DFT results

[r2SCAN+U] NiMn2O4 in P1: average electron effective mass = 1.70 m0
[r2SCAN+rVV10] Na3Y2TiTe6 in C2/m: average electron effective mass = 1.70 m0
[r2SCAN+U+rVV10] Fe3Sb2O4Br4 in Cmce: average electron effective mass = 1.20 m0
[DFT (r2SCAN)] Ba2MgB2S6 in R-3m: average electron effective mass = 0.45 m0
[r2SCAN+rVV10] Na3RuCl7 in Cm: average electron effective mass = 6.00 m0
[r2SCAN+U] Pb2CeMnO6 in C2/m: average electron effective mass = 27.00 m0
[DFT (r2SCAN)] Cu3Al2(SeO3)6 in P21/c: average electron effective mass = 47.00 m0
[r2SCAN+U] Cs4Fe2O5 in C2/c: average electron effective mass = 1.40 m0